r²SCAN+D3 predicts that V$_2$AlC MAX phase (remark: the same as without the splitting, since it is a metal in r²SCAN+D3) has a frequency of the highest optical mode at Γ with LO–TO splitting of 711 cm-1. HSE06+D3 predicts that zincblende InAs has a frequency of the highest optical mode at Γ with LO–TO splitting of 248 cm-1 and a ν$_{LO}$(Γ) of 248 cm-1. As measured, InAs (F-43m) has a zone-centre LO phonon of 30 meV (300 K). HSE06 hybrid DFT predicts that Ruddlesden-Popper Sr$_2$TiO$_4$ (space group I4/mmm) has a frequency of the highest optical mode at Γ with LO–TO splitting of 729 cm-1. r²SCAN+U predicts that Ba2 Cu1 O6 Te1 (space group C2/m) (remark: with HSE06's ε∞) has a frequency of the highest optical mode at Γ with LO–TO splitting of 736 cm-1. r2SCAN meta-GGA predicts that tetragonal TbPO$_4$ has a frequency of the highest optical mode at Γ with LO–TO splitting of 1183 cm-1. B3LYP predicts that cubic SrCl$_2$ has a frequency of the highest optical mode at Γ with LO–TO splitting of 218 cm-1 and a ν$_{LO}$(Γ) of 218 cm-1. As measured, SrCl2 (Fm-3m) has a zone-centre LO phonon of 243 cm⁻¹ (fluorite). r²SCAN, harmonic gives wurtzite AlN a frequency of the highest optical mode at Γ with LO–TO splitting of 924 cm-1. Experimentally, it has a zone-centre LO phonon of 888 cm⁻¹ (wurtzite, A1 (E parallel to c)). r²SCAN-L predicts that rocksalt NbC (remark: the same as without the splitting, since it is a metal in r²SCAN-L) has a frequency of the highest optical mode at Γ with LO–TO splitting of 506 cm-1. r²SCAN+D3 gives Al2 Mg3 O12 Si3 (space group Ia$\bar{3}$d) a frequency of the highest optical mode at Γ with LO–TO splitting of 1077 cm-1. DFT-LDA predicts that YbTe (space group Fm-3m) (remark: the same as without the splitting, since it is a metal in LDA) has a frequency of the highest optical mode at Γ with LO–TO splitting of 133 cm-1. As measured, it has a zone-centre LO phonon of 145 cm⁻¹ (IR). OFR2 predicts that C2 Ge1 Ti3 (space group P6$_3$/mmc) (remark: the same as without the splitting, since it is a metal in OFR2) has a frequency of the highest optical mode at Γ with LO–TO splitting of 672 cm-1. B3LYP gives ilmenite-type MnTiO$_3$ a frequency of the highest optical mode at Γ with LO–TO splitting of 749 cm-1. B3LYP gives URu2Si2 (space group I4/mmm) (remark: the same as without the splitting, since it is a metal in B3LYP) a frequency of the highest optical mode at Γ with LO–TO splitting of 374 cm-1. DFT (PBEsol) predicts that potassium lead chloride (KPb$_2$Cl$_5$) (space group P2$_1$/c) (remark: it relaxed far from the starting structure) has a frequency of the highest optical mode at Γ with LO–TO splitting of 223 cm-1. r²SCAN, harmonic gives N1 Na1 O2 (space group Imm2) a frequency of the highest optical mode at Γ with LO–TO splitting of 1385 cm-1. revTPSS predicts that tantalum aluminum carbide (Ta$_4$AlC$_3$) (space group P6$_3$/mmc) (remark: the same as without the splitting, since it is a metal in revTPSS) has a frequency of the highest optical mode at Γ with LO–TO splitting of 727 cm-1. PBE0 gives chalcopyrite AgGaS$_2$ a frequency of the highest optical mode at Γ with LO–TO splitting of 397 cm-1. OFR2 predicts that Ti2AlC MAX phase (space group P63/mmc) (remark: the same as without the splitting, since it is a metal in OFR2) has a frequency of the highest optical mode at Γ with LO–TO splitting of 650 cm-1. DFT (PBE) gives S1 Si1 Zr1 (space group P4/nmm) (remark: the same as without the splitting, since it is a metal in PBE) a frequency of the highest optical mode at Γ with LO–TO splitting of 339 cm-1. revPBE gives zircon-type YVO$_4$ a frequency of the highest optical mode at Γ with LO–TO splitting of 913 cm-1. rVV10 gives 1T-TiSe2 (space group P-3m1) (remark: the same as without the splitting, since it is a metal in rVV10) a frequency of the highest optical mode at Γ with LO–TO splitting of 279 cm-1. DFT (PBEsol) predicts that monoclinic Ga$_2$S$_3$ has a frequency of the highest optical mode at Γ with LO–TO splitting of 419 cm-1. In the lab, Ga2S3 (γ, F-43m) shows a zone-centre LO phonon of 10.8 THz (298 K, infrared reflectivity). B3LYP predicts that cesium silver bismuth bromide (Cs$_2$AgBiBr$_6$) (space group Fm$\bar{3}$m) has a frequency of the highest optical mode at Γ with LO–TO splitting of 162 cm-1. AM05 gives WTe2 (space group Pmn21) (remark: it relaxed far from the starting structure; the same as without the splitting, since it is a metal in AM05) a frequency of the highest optical mode at Γ with LO–TO splitting of 245 cm-1. r²SCAN+D3 predicts that zincblende ZnTe has a frequency of the highest optical mode at Γ with LO–TO splitting of 208 cm-1 and a ν$_{LO}$(Γ) of 208 cm-1. Experiment gives it a zone-centre LO phonon of 25.5 meV (300 K). r²SCAN+D3 predicts that LiTi$_2$O$_4$ spinel (remark: the same as without the splitting, since it is a metal in r²SCAN+D3) has a frequency of the highest optical mode at Γ with LO–TO splitting of 645 cm-1. HSEsol gives ZnCr2O4 (space group Fd-3m) a frequency of the highest optical mode at Γ with LO–TO splitting of 736 cm-1. PBE0 predicts that rocksalt AgF has a frequency of the highest optical mode at Γ with LO–TO splitting of 293 cm-1 and a ν$_{LO}$(Γ) of 293 cm-1. In experiments on it, the zone-centre LO phonon is 9.6 THz (NaCl structure). rev-vdW-DF2 gives Nb$_2$CAs MAX phase (remark: the same as without the splitting, since it is a metal in rev-vdW-DF2) a frequency of the highest optical mode at Γ with LO–TO splitting of 612 cm-1. BLYP gives tenorite (CuO) (remark: the same as without the splitting, since it is a metal in BLYP) a frequency of the highest optical mode at Γ with LO–TO splitting of 503 cm-1. PET-MAD, harmonic, on a structure that the potential relaxed and DFT didn't gives hcp Zn (space group P6$_3$/mmc) (remark: the same as without the splitting, since it has no polar mode) a frequency of the highest optical mode at Γ with LO–TO splitting of 113 cm-1. DFT (PBE) gives zincblende BP (space group F$\bar{4}$3m) a frequency of the highest optical mode at Γ with LO–TO splitting of 805 cm-1 and a ν$_{LO}$(Γ) of 805 cm-1. In the lab, it shows a zone-centre LO phonon of 827 cm⁻¹ (zincblende, Raman).